Simulation summary

Q: What does PBEsol give for zirconium oxysulfide (space group P4/nmm) (using the UOS cell parameters)?
A: The average nearest-neighbour interatomic distance is 2.466 Å and the Zr-site bond length averaged over the 4 nearest neighbours is 2.248 Å.

Task: estimate the r2SCAN result for a sheet of ordered SnSe0.75Te1.25.
Answer: average nearest-neighbour interatomic distance 2.826 Å, thickness d from the bottommost to the topmost atom 3.655 Å, unit-cell edge length a 4.017 Å, b 13.92 Å and Sn-site bond length averaged over the 6 nearest neighbours 2.868 Å

Q: What does r2SCAN give for CsH5P2O8 (space group P-1) (ε_biax = +3% in the (100) plane, all other strains zero)?
A: The average nearest-neighbour interatomic distance is 1.330 Å, the distance from hydrogen to the closest atom in its first coordination shell is 0.971 Å and the maximum first-shell bond length around hydrogen is 1.050 Å.

Task: estimate the r2SCAN result for Nb4Al3 (space group I4/mmm) (+3% biaxial strain in the (001) plane, other dimensions held).
Answer: average nearest-neighbour interatomic distance 2.845 Å, distance from niobium to the closest atom in its first coordination shell 2.828 Å and maximum first-shell bond length around niobium 3.534 Å

Task: estimate the r2SCAN result for andalusite (Al2SiO5) ([100], [001] shear strain component = +5.4%).
Answer: average nearest-neighbour interatomic distance 1.697 Å, distance from silicon to the closest atom in its first coordination shell 1.620 Å and maximum first-shell bond length around silicon 1.644 Å

Q: What does r2SCAN give for SnMgS2 (space group P4/nmm) (using the MgSnSe2 cell parameters)?
A: The average nearest-neighbour interatomic distance is 2.502 Å and the S-site bond length averaged over the 6 nearest neighbours is 2.889 Å.

Q: What does HSE06+D3 give for C16H28CuN2O2 (space group C2/c) (ε_biax = -2.25% in the (100) plane, all other strains zero)?
A: The average nearest-neighbour interatomic distance is 1.140 Å, the distance from carbon to the closest atom in its first coordination shell is 1.079 Å and the maximum first-shell bond length around carbon is 1.504 Å.

Q: What does PBEsol give for MgSn2PbTe4 (space group P2/m) (on the lattice of MgSn2CdTe4)?
A: The average nearest-neighbour interatomic distance is 3.022 Å and the Pb-site bond length averaged over the 6 nearest neighbours is 3.108 Å.